Simulation summary

| crystal | case | theory | remark | result |
|---|---|---|---|---|
| clean ruthenium (0001) surface | reaction Mo(NtBu)2(NMe2)2 → Mo(NtBu)2(NMe2)* + NMe2* (Mo(NtBu)2(NMe2)2 = bis(tert-butylimido)bis(dimethylamido)molybdenum), 1.57 nm² cell, gas at 10 Pa | transition-state theory on optB88-vdW//r2SCAN+rVV10 | r2SCAN+rVV10 missed its lab check on sticking probabilities; a higher saddle may lie on the way; the saddle covers only part of the step; the saddle may be that of another motion | log10(net TOF / s⁻¹) at 150 °C, without competing reactions 4.2; log10(net TOF / s⁻¹) at 250 °C, without competing reactions 4.1; log10(net TOF / s⁻¹) at 350 °C, without competing reactions 4.1; log10(net TOF / s⁻¹) at 450 °C, without competing reactions 4.0 |
| a-HfO2 slab with 6.7 surface OH per nm² | reaction [C2H5O]* + Ru(EtCp)2 → EtCp* + [C2H5O]Ru(EtCp) (Ru(EtCp)2 = bis(ethylcyclopentadienyl)ruthenium) at a full inhibitor layer of ethanol (bound by EtOH + OH* → C2H5O* + H2O; 5.9 per nm²), 1.19 nm² cell, gas at 10 Pa | transition-state theory on r2SCAN+rVV10 | not checked against measurements; an inhibitor lifts off the surface, over an unknown barrier; from a constrained structure, not a true saddle; one patch of a glass that a learned potential made; the final products' energy is unknown; with estimated vibrations | log10(net TOF / s⁻¹) at 150 °C, without competing reactions -50.9; log10(net TOF / s⁻¹) at 250 °C, without competing reactions -41.6; log10(net TOF / s⁻¹) at 350 °C, without competing reactions -35.2 |
| hydroxylated monoclinic ZrO2(-111), with 4.5 bridging OH per nm² | reaction O-H* + Mo(NtBu)2(NMe2)2 → O-Mo(NtBu)2(NMe2)* + HNMe2 (Mo(NtBu)2(NMe2)2 = bis(tert-butylimido)bis(dimethylamido)molybdenum), 1.33 nm² cell, gas at 10 Pa | transition-state theory on r2SCAN+rVV10 | this method missed its lab check on sticking probabilities; a lower path may exist; includes a rearrangement of the surface | log10(net TOF / s⁻¹) at 150 °C, without competing reactions 4.1; log10(net TOF / s⁻¹) at 250 °C, without competing reactions 4.1; log10(net TOF / s⁻¹) at 350 °C, without competing reactions 3.9; log10(net TOF / s⁻¹) at 450 °C, without competing reactions 2.8 |
| clean molybdenum (110) surface | reaction Ru(EtCp)2 → Ru(EtCp)* + EtCp* (Ru(EtCp)2 = bis(ethylcyclopentadienyl)ruthenium) at a full inhibitor layer of pyridine (bound by pyridine → C5H4N* + ½ H2; 4.6 per nm²), 1.54 nm² cell, gas at 10 Pa | transition-state theory on rev-vdW-DF2//r2SCAN+rVV10 | not checked against measurements; from a constrained structure, not a true saddle; the final products' energy is unknown; with estimated vibrations | log10(net TOF / s⁻¹) at 150 °C, without competing reactions -73.7; log10(net TOF / s⁻¹) at 250 °C, without competing reactions -59.9; log10(net TOF / s⁻¹) at 350 °C, without competing reactions -50.5 |
| a-TiO2 slab with 4.1 surface OH per nm² | reaction [C4H9S]* + Ru(EtCp)2 → EtCp* + [C4H9S]Ru(EtCp) (Ru(EtCp)2 = bis(ethylcyclopentadienyl)ruthenium) at a full inhibitor layer of butanethiol (bound by BuSH + OH* → C4H9S* + H2O; 2.7 per nm²), 1.46 nm² cell, gas at 10 Pa | transition-state theory on rev-vdW-DF2//r2SCAN+rVV10 | not checked against measurements; from a constrained structure, not a true saddle; one patch of a glass that a learned potential made; the constraint may raise the top; the products lie above the transition state; the separated products may be too high; with estimated vibrations | log10(net TOF / s⁻¹) at 150 °C, without competing reactions -17.6; log10(net TOF / s⁻¹) at 250 °C, without competing reactions -14.5; log10(net TOF / s⁻¹) at 350 °C, without competing reactions -12.5 |
| a-Ta2O5 slab with 4.7 surface OH per nm² | reaction O-[C5H13O2Si]* + MoO2Cl2 → O-MoOCl2(O[C5H13O2Si])* at a full inhibitor layer of trimethoxy(propyl)silane (bound by Si(nPr)(OMe)3 + H* → SiC5H13O2* + CH4O; 1.6 per nm²), 1.27 nm² cell, gas at 10 Pa | transition-state theory on rev-vdW-DF2//r2SCAN+rVV10 | not checked against measurements; one patch of a glass that a learned potential made; the product can fall back, so it assumes a further step that takes 1 s; the slab has a lower form; with estimated vibrations | log10(net TOF / s⁻¹) at 250 °C, without competing reactions -8.7; log10(net TOF / s⁻¹) at 400 °C, without competing reactions -9.9; log10(net TOF / s⁻¹) at 550 °C, without competing reactions -10.6 |
| bare TiN(100) | reaction [C2H3O2]* + Zr(NMe2)4 → NMe2* + [C2H3O2]Zr(NMe2)3* (Zr(NMe2)4 = tetrakis(dimethylamido)zirconium) at a full inhibitor layer of acetic acid (bound by AcOH → C2H3O2* + ½ H2; 5.6 per nm²), 1.78 nm² cell, gas at 10 Pa | transition-state theory on r2SCAN+rVV10 | not checked against measurements; a higher saddle may lie on the way; an unconfirmed saddle; its electronic state is in doubt; the product can fall back, so it assumes a further step that takes 1 s; with estimated vibrations | log10(net TOF / s⁻¹) at 150 °C, without competing reactions -24.3; log10(net TOF / s⁻¹) at 250 °C, without competing reactions -23.2; log10(net TOF / s⁻¹) at 350 °C, without competing reactions -22.8 |
| a-Si3N4 with 4.3 NH2/nm² and 4.3 NH/nm² | reaction [C2H3O2]* + HfCp2Me2 → Me* + [C2H3O2]Hf(C5H5)2Me (HfCp2Me2 = bis(cyclopentadienyl)dimethylhafnium) at a full inhibitor layer of acetic acid (bound by AcOH + NH2* → C2H3O2* + NH3; 4.3 per nm²), less one molecule per cell,, 1.16 nm² cell, gas at 10 Pa | transition-state theory on r2SCAN+rVV10 | not checked against measurements; its edge-sharing tetrahedra may be unusually reactive; one patch of a glass that a learned potential made; the slab has a lower form; with estimated vibrations | log10(net TOF / s⁻¹) at 150 °C, without competing reactions -19.3; log10(net TOF / s⁻¹) at 250 °C, without competing reactions -16.3; log10(net TOF / s⁻¹) at 350 °C, without competing reactions -14.2 |